Simulation summary

| compound | symmetry | case | theory | remark | result | expt. |
|---|---|---|---|---|---|---|
| Ta2NbMo3 | R-3m | - | mBEEF | - | theoretical band gap 0.00 eV | - |
| Mo2Co3 | R-3m | - | MVS | - | net spin moment 1.30 μ_B/atom | - |
| HfRu2Cu | P4/mmm | - | PBEsol | - | mean atomic volume 14.3 Å³/atom | - |
| C10H8Br2Cl2P2Pt | P-1 | - | HSE06+D3(BJ) | - | mean atomic volume 13.7 Å³/atom | - |
| TaV2Ni6Hg3 | Cmmm | - | PET-OMat-S (machine-learned potential) | - | mean atomic volume 14.4 Å³/atom | - |
| C4H6Cl10Ge4 | P-1 | -1% uniaxial strain along [010] | HSE06+D3 | - | theoretical band gap 5.35 eV | - |
| Au2CuSn4 | C2/m | at 1 GPa | r2SCAN | - | average DOS within approximately ±0.2 eV of the Fermi level 0.315 states/eV per atom | - |
| Cu3Ni | P6_3/mmc | - | LAK | - | theoretical band gap 0.00 eV | Cu0.75Ni0.25 (alloy, Fm-3m): band gap 0 eV (metallic, no gap) |
| WPt7 | Fm-3m | - | LAK | doubtful: it includes the strain energy of another functional's geometry | formation energy -0.01 eV atom⁻¹ | - |
| Cr3Si | Fm-3m | - | revTPSS | doubtful | average DOS within approximately ±0.2 eV of the Fermi level 0.572 states/eV per atom; Fermi velocity averaged over the Fermi surface 2.769 10⁵ m/s; electron spin polarization in an energy window around E_F -51.63 %; max. atomic spin moment m_s 1.507 μ_B | - |
| RaCr2Bi2 | I4/mmm | (110) plane strained biaxially by +2% | EV93 | - | net spin moment 0.00 μ_B/atom | - |
| CaCoSn | P4/nmm | - | PBEsol | - | net spin moment 0.19 μ_B/atom | - |
| CrFe2Co | I-4m2 | - | BEEF-vdW | doubtful | average DOS within approximately ±0.2 eV of the Fermi level 1.035 states/eV per atom; Fermi velocity averaged over the Fermi surface 2.605 10⁵ m/s; electron spin polarization in an energy window around E_F -55.34 %; max. atomic spin moment m_s 2.234 μ_B | - |
| C26H12S8 | P-1 | under an applied pressure of 1 GPa | rVV10 | doubtful | reciprocal of the direction-averaged inverse hole effective mass 0.926 m0 | - |
| CrMo2Mn6Si3 | C2/m | - | rMS-RPBEl | doubtful: it includes the strain energy of another functional's geometry | formation energy -0.20 eV atom⁻¹ | - |
| CaCoIn2 | Cmcm | - | SevenNet-l3i5 (machine-learned potential) | - | G_H 19.50 GPa; VRH-averaged elastic modulus E 52.27 GPa; Hill-averaged Poisson ratio 0.341; polycrystalline longitudinal elastic wave velocity v_l 3.590 km/s; polycrystalline shear wave velocity 1.766 km/s; Θ_D (elastic) 211.2 K | - |
| Cu2HgSiS2Se2 | Fmm2 | - | TASK | - | theoretical lowest direct band-gap energy E_dir 0.934 eV | - |
| CsMnOSe | P4/nmm | at the lattice parameters of TlMnOSe | HSE06 | - | net spin moment 1.00 μ_B/atom | - |
| tetragonal Sr3Ru2O7 | - | (110) plane strained biaxially by +1% | PBEsol+DMFT | - | highest long-lived on-site d-electron moment in the paramagnetic (PM) phase 1.195 μ_B; largest unscreened (instantaneous) d-shell local moment 1.838 μ_B; quasiparticle mass enhancement 1/Z 2.585 | - |
| MgGeO3 | R3 | R3 order with 62% unlike pairs | HSE06 | - | mass per unit volume 4.981 g cm⁻³; ⟨d_NN⟩ 1.889 Å; cell length a 4.983 Å; length of lattice vector c 26.96 Å | MgGeO3 (ilmenite, R-3): density 4.97 g/cm³ |
| CaCu2O2 | I4_1/amd | - | MACE-MPA-0 (machine-learned potential) | - | mean atomic volume 13.6 Å³/atom | - |
| Ti5NbCo6 | Immm | - | PBEsol | - | lowest zone-center optical phonon frequency (negative if imaginary) 77.14 cm^-1 | - |
| Fe3CoPd2Ni6 | P4mm | (110) plane strained biaxially by +1.5% | EAM (force field) | - | mean atomic volume 12.0 Å³/atom | - |
| MgNiO2 | Pmmm | - | PBEsol | - | effective mass of electrons 1.04 m0 | - |
| NaCdF3 | R3c | - | PBEsol | - | bulk elastic modulus 57 GPa | - |
| C4H10Te | P1 | - | DD-r²SCANH | - | theoretical band gap 4.89 eV | - |
| Hf2CSe MAX phase | - | (0001) plane strained biaxially by +1.6% | PBEsol | - | average DOS within approximately ±0.2 eV of the Fermi level 0.175 states/eV per atom; energy relative to the unstrained structure 7.579 meV atom⁻¹; mean in-plane stress (negative in compression) 5.025 GPa | - |
| Zn4Hg3Se3Te4 | R3m | +1% biaxial strain in the (0001) plane | r2SCAN | - | energy relative to the unstrained structure 1.434 meV atom⁻¹; mean in-plane stress (negative in compression) 0.812 GPa | - |
| NdIr2Cd | Pmma | - | r2SCAN | - | mean atomic volume 20.9 Å³/atom | - |
| Cs2MnF6 | P-3m1 | - | PBEsol | - | net spin moment 0.33 μ_B/atom | - |
| Ta4Cu | I4/m | - | LDA | - | average DOS within approximately ±0.2 eV of the Fermi level 1.023 states/eV per atom | - |
| Al3SiCP2N | Pm | - | r2SCAN | - | mass per unit volume 2.797 g cm⁻³; ⟨d_NN⟩ 2.015 Å; cell length a 5.696 Å; unit-cell parameter b 3.382 Å; length of lattice vector c 6.073 Å; lattice angle β of the conventional cell 90.02 degrees | - |